Simulation summary

* MgMn3Te4 (P4/nmm): r2SCAN+rVV10 volume 28.0 Å³/atom
* orthorhombic SrNi4Si (Cccm): r2SCAN E_form -0.25 eV per atom
* tetragonal ZrMn2Fe6(105) surface (I41/amd): r2SCAN E_surf 2.13 J m⁻²
* CsSrBi (Pnma): r2SCAN+rVV10 E_form -0.90 eV per atom
* monoclinic Y3S5 (P21/c): r2SCAN+rVV10 net magnetic moment μ 0.00 μB per atom
* monoclinic RuVO5 (Cc): r2SCAN+rVV10 theoretical minimum vertical gap between the valence and conduction bands 0.62 eV
* orthorhombic GeNb2O7 (Pnna): r2SCAN+rVV10 net magnetic moment μ 0.00 μB per atom
* orthorhombic Ca4SiO2 (Pnma): r2SCAN volume 19.9 Å³/atom